First-principles data

formula; case; functional; remark; result
gaseous IrO2Br; name: bromodioxoiridium; ωB97X-D3(BJ); -; "distance from central Ir to ligand O 1.665 Å; distance between Ir and Br 2.348 Å; Br-Ir-O bond angle 110 °; bond angle ∠(O–Ir–O) 140 °"
gaseous IrOI⁺; doublet, cation of: iodooxoiridium; ωB97X-D3(BJ); a ground state's spin is unsure; "distance between Ir and O 1.646 Å; distance between Ir and I 2.410 Å; I-Ir-O bond angle 124 °"